Simulation summary

amorphous-phase InGaZnO4, O atom (bonded to 3 In and 1 Zn; 2.82 Å from the defect) at an O vacancy (charge 0; the missing O was bonded to 3 In and 1 Ga; nearest metals Ga at 1.4 Å, In at 1.9 Å, In at 2.2 Å, In at 2.6 Å and Ga at 3.4 Å) by r2SCAN meta-GGA (remark: not checked against measurements; a learned potential made the glass; with the core hole its sign may differ) → ΔEB(O 1s, initial state) with respect to the pristine-film O average -0.23 eV, initial-state O 1s core-level binding energy shift relative to the same atom in the defect-free structure 0.28 eV